DFT results

Formula; Symmetry; Functional; Remark; Direction-averaged hole mass mh (harmonic mean) [mₑ]
NSe; P2_1/c; AK13; doubtful; 2.220
Ag2TaNbO6; R3; r2SCAN meta-GGA; -; 1.858
MgCN2; R-3m; DFT (PBEsol); -; 1.171
CaZrPb2O6; P4mm; DFT (PBEsol); -; 1.111